Computed values

| crystal | symmetry | case | functional | remark | result |
|---|---|---|---|---|---|
| interstitial Ga inside the layer in free-standing monolayer GaTe | - | - | HSE06 | the same atoms are lower as another defect; one charge is never the lowest in HSE06 (negative U); such values missed their lab check | charge-state transition level (0/1+) referenced to the VBM 1.45 eV; donor ionization energy (0/1+) 0.72 eV; CTL (+1/0) w.r.t. vacuum -4.28 eV; acceptor ionization energy (1-/0) 1.39 eV; charge-state transition level (1-/0) under the CBM 0.78 eV; CTL (0/-1) w.r.t. vacuum -4.34 eV |
| the reactant complex of the gas-phase oxidative addition Rh(MeCp) + SiH2Cl2 → Rh(SiH2Cl)(MeCp)Cl | - | triplet | PW6B95-D3(BJ)//ωB97X-D3(BJ) | not checked against measurements | H(298 K) − ΣH(free reactants, 298 K) -134.8 kJ/mol |
| an extra Cu atom in amorphous SiO2 of ordinary density, built by bond switching | - | charge -1, Fermi level at mid-gap, mean over cells' lowest sites | r²SCAN+rVV10 on r²SCAN geometries | not checked against measurements; the glass is a bond-switching model | solution energy with bulk copper as the reference state 4.31 eV; dissolution energy with respect to a free Cu atom 0.18 eV |
| amorphous In-Ga oxide (In:Ga = 2:1) | - | O atom (bonded to 2 In and 1 Ga; 3.38 Å from the defect) at an O vacancy (charge 0; the missing O was bonded to 1 In and 2 Ga; nearest metals In at 1.7 Å, Ga at 1.8 Å, Ga at 2.5 Å, Ga at 3.3 Å and In at 3.4 Å) | HSE06 on r²SCAN geometries | such values missed their lab check; a learned potential made the glass; includes a lasting rearrangement of the glass | ¹⁷O quadrupolar coupling constant C_Q 3.85 MHz |
| AbA CaC AcA CbC stacking polytype of 4-layer MoS2 | - | sites labeled bottom to top, uppercase for anions and lowercase for cations | LDA | not checked against measurements | change in average atomic-site electrostatic potential from layer 1 to layer 2 (numbered from the bottom up) 93.8 mV; change in average atomic-site electrostatic potential from layer 2 to layer 3 (numbered from the bottom up) 0.0 mV; change in average atomic-site electrostatic potential from layer 3 to layer 4 (numbered from the bottom up) -93.7 mV |
| AlAs(110) clean surface | - | reaction Bi (adatom) + As (top layer) → Bi (top layer) + As (adatom) (an adatom's exchange into the top layer), 1.36 nm² supercell | HSE06-D3(BJ)//r²SCAN+rVV10 | not checked against measurements | reaction energy (ΔE_rxn) 0.94 eV |
| amorphous In-Ga-Zn oxide (In:Ga:Zn = 3:1:1) | - | Zn atom (bonded to 4 O; 2.89 Å from the defect) at interstitial H (charge -1; as H on metal; nearest metals In at 1.9 Å, In at 2.0 Å, In at 2.7 Å, Zn at 2.9 Å and In at 3.2 Å) | r2SCAN | such values missed their lab check; a learned potential made the glass; usually not the lowest form at this charge; includes a lasting rearrangement of the glass | ⁶⁷Zn C_Q 16.0 MHz; electric field gradient asymmetry parameter 0.59 |
| silanol-terminated SiO2 (α-cristobalite, (101) face) with 4.9 single ≡Si–OH sites per nm² | - | Si atom (in a molecule with no bond to the surface; bonded to 3 O and C) of intact adsorbed (3-aminopropyl)triethoxysilane, coverage = 0.61/nm2 | r²SCAN+rVV10 | - | shortest Si–O bond 1.63 Å; largest bond length d(Si–O) 1.65 Å; bond length d(Si-C) 1.86 Å; vertical position with respect to the top non-H surface atom prior to adsorption 3.0 Å |
| an isolated pair of neutral Zr and Xe atoms | - | lowest electronic state found, relative to the separate atoms | scalar-relativistic ωB97M-V | not checked against measurements | pair interaction energy at an interatomic distance of 0.8 Å 635.0 eV; pair interaction energy at an interatomic distance of 0.9 Å 409.6 eV; pair interaction energy at an interatomic distance of 1 Å 275.9 eV; pair interaction energy at an interatomic distance of 1.1 Å 189.9 eV; pair interaction energy at an interatomic distance of 1.2 Å 132.1 eV; pair interaction energy at an interatomic distance of 1.3 Å 93.43 eV |
| amorphous WO3 with 4.1 OH/nm² (model of the native oxide on W) | - | reaction MoCl5 → MoCl4* + Cl* at a full inhibitor layer of butanethiol (bound by BuSH + OH* → C4H9S* + H2O; 4.1 per nm²), less one molecule per cell,, surface cell area 1.46 nm² | optB88-vdW//r²SCAN+rVV10 | not checked against measurements; a product has no bond to the surface, and might desorb; one patch of a glass that a learned potential made | adsorbed-product state energy with respect to the isolated reactants -1.43 eV |
| gas-phase reaction Ta(NMe2)5 + H2 → TaH(NMe2)4 + HNMe2 | - | - | PBE0-D3(BJ) | not checked against measurements | single-step enthalpy barrier at 298 K from separated reactants 80.1 kJ/mol; activation entropy at 298 K and 1 bar for a single step, relative to separated reactants -113 J/(mol K) |
| SiGe (F-43m) with P replacing 0.926% of the Si atoms (2.2×10²⁰ cm⁻³) | - | ordered alloy supercell, periodic charge-neutral doping, pristine r2SCAN lattice constants, SOC not included | TASK on r²SCAN geometries | the same calculation in HSE06 missed its lab check | EF relative to the VB edge 1.189 eV; m*e,opt 0.324 mₑ; unscreened Drude plasma energy 0.961 eV |
| one Pd atom on substrate-free monolayer 1H-MoS2 with a Mo-centred vacancy complex that includes all six S neighbours, three from each face | - | - | HSE06+rVV10 on r²SCAN+rVV10 geometries | the same calculation in r2SCAN+rVV10 missed its lab check; the empty opening is metastable | −ΔE_ads at the most stable site, relative to the free atom 4.96 eV; energy at the global minimum site vs. adatom on the pristine sheet -2.80 eV |
| zinc and titanium co-doped AlN, rocksalt phase, at 25% and 25% of the cation sites, respectively | - | zero stress, one Al24Zn12Ti12N48 special quasirandom structure (SQS) | LDA | the same calculation in r2SCAN+rVV10 missed its lab check | relative energy with respect to the wurtzite phase 136.8 meV per formula unit |
| neutral O atom interacting with a neutral Xe atom in vacuum | - | pair energy minus the sum of the isolated-atom energies, lowest state found | scalar-relativistic MP2 | not checked against measurements | pair interaction energy at an interatomic distance of 0.2 Å 7910.8 eV; pair interaction energy at an interatomic distance of 0.25 Å 4877.2 eV; pair interaction energy at an interatomic distance of 0.3 Å 3220.3 eV; pair interaction energy at an interatomic distance of 0.35 Å 2246.0 eV; pair interaction energy at an interatomic distance of 0.4 Å 1615.9 eV; pair interaction energy at an interatomic distance of 0.45 Å 1176.7 eV |
| polar orthorhombic HfO2 (space group Pca2_1) with 6.25% of the cations replaced by Y and 6.25% by Nb | - | (001) layer strained biaxially by 0%, random alloy modelled by a single Hf28Y2Nb2O64 SQS, no domain walls, long axis as 1 and polarization direction as 3, fluorite taken as the nonpolar reference | LDA | not checked against measurements | stiffness matrix element C44 93 GPa; stiffness matrix element C55 97 GPa; stiffness matrix element C66 138 GPa |
| monoclinic gallia | - | substitutional iron on the gallium site, Ga sublattice position coordinated by 6 O atoms, mean separation 2.00 Å, total spin magnetization 5 μB (charge state 0), 4 μB (charge state -1) | HISS | this level is far from its measurements; such barriers missed their lab check, and real ones can be far lower | height of the crossing point above the initial-state minimum in the configuration coordinate diagram, electron capture at q = 0 0.02 eV; ΔEb for e⁻ capture (Marcus), initial charge state 0 0.02 eV |
| θ-CuAl2(001) (Al-terminated) with one H_ads per cell | - | surface cell area 144 Å² | r2SCAN | not checked against measurements | k∥-conserving fraction of electron reflection 0.96; fraction of electrons reflected into a different band 0.15 |
| elementary step CH2CCH2* + * → CH2CCH* + H* on Cu(111) | - | - | RPBE//rev-vdW-DF2 | - | ETS relative to the gas-phase reactant 1.50 eV |
| gas-phase dissociative electron attachment e⁻ + MgH(OEt) → MgH + OEt⁻ | - | - | r²SCAN-D4//ωB97X-D3(BJ) | not checked against measurements | thermochemical threshold at 0 K 2.36 eV |
| aqueous-phase silicon–oxygen bond scission by HF2⁻ in silicon oxynitride modeled as the SiF3-OSi(NH2)3 cluster | - | 3 additional explicit water molecules, 1 M etchant, associative mechanism | ωB97M-V/C-PCM//B3LYP-D4 | this method missed its lab check | ΔG‡(25 °C, largest rise from reactants or any earlier minimum) 61.1 kJ/mol; log10(k_Eyring/s⁻¹) per bond at 25 °C with 1 mol/L etchant 2.1 |
| ZrSiO4 | I41/amd | vacancy of O next to a vacancy of Si, in its lowest form at each charge | DD-r²SCAN | not checked against measurements | relaxation volume for q = -3, EF at the VBM 8.6 Å^3; Ω_rel for q = -3 with EF at the conduction-band minimum -4.3 Å^3 |
| gas-phase reaction InMe2I → InMe2 + I | - | - | a collision-limit estimate on PBE0-D3(BJ) | not checked against measurements | log10 of the upper limit to the high-pressure-limit rate constant (s⁻¹) at 200 °C -17.1; log10 of the upper limit to the high-pressure-limit rate constant (s⁻¹) at 300 °C -11.2; log10 of the upper limit to the high-pressure-limit rate constant (s⁻¹) at 400 °C -7.1 |
| SiH2Cl_ads → SiH2_ads + Cl_ads on silicon-terminated NbSi2(10-12) | - | - | harmonic transition-state theory on rev-vdW-DF2 | this method missed its lab check on barriers | log10 of the forward rate coefficient in s⁻¹ at 200 °C 10.4; log10 of the forward rate coefficient in s⁻¹ at 300 °C 10.8; log10 of the forward rate coefficient in s⁻¹ at 400 °C 11.1; log10 of the reverse rate constant in s⁻¹ at 300 °C, per site at unit coverages 6.2 |